the gas-phase ion-pair formation e⁻ + Si(nPr)Cl3 → SiCl3⁻ + nPr⁺ (rearranged) + e⁻ | CCSD(T)//ωB97X-D3(BJ) (remark: not checked against measurements) | thermochemical threshold energy at 0 K 8.30 eV
appearance of F⁺ from gaseous MoFCl2 under electron impact (co-products: MoCl2 + 2 e⁻) | r²SCAN-D4//ωB97X-D3(BJ) (remark: not checked against measurements) | thermochemical threshold energy at 0 K 22.82 eV
gas-phase dissociative ionization e⁻ + TiCl2(NMe2) → TiCl2 + NMe2⁺ + 2 e⁻ | PBE0-D3(BJ)//ωB97X-D3(BJ) (remark: not checked against measurements; a ground state's spin is unsure; the ion is taken intact, though it has a lower isomer) | thermochemical threshold energy at 0 K 12.07 eV
gas-phase ion-pair formation e⁻ + InCl3(py) → InCl3⁻ + pyridine⁺ + e⁻, py: pyridine | r²SCAN-D4//ωB97X-D3(BJ) (remark: not checked against measurements) | thermochemical threshold energy at 0 K 7.70 eV
gas-phase dissociative ionization e⁻ + InMe(NH2)2 → In(NH2)2 + CH3⁺ + 2 e⁻ | PBE0-D3(BJ)//ωB97X-D3(BJ) (remark: not checked against measurements) | thermochemical threshold energy at 0 K 12.61 eV
gas-phase dissociative ionization e⁻ + iPrNH2 → iPr + NH2⁺ + 2 e⁻, parent molecule: isopropylamine | CCSD(T)//ωB97X-D3(BJ) | thermochemical threshold energy at 0 K 14.73 eV
electron-induced ion-pair dissociation of gaseous Mo(C2H4)(CO) into CO⁺ and Mo(C2H4)⁻ | CCSD(T)//ωB97X-D3(BJ) (remark: not checked against measurements; a ground state's spin is unsure) | thermochemical threshold energy at 0 K 14.50 eV
electron-induced heterolytic cleavage TaOCl2 → TaOCl⁺ + Cl⁻ in the gas phase | CCSD(T)//ωB97X-D3(BJ) (remark: not checked against measurements) | thermochemical threshold energy at 0 K 9.61 eV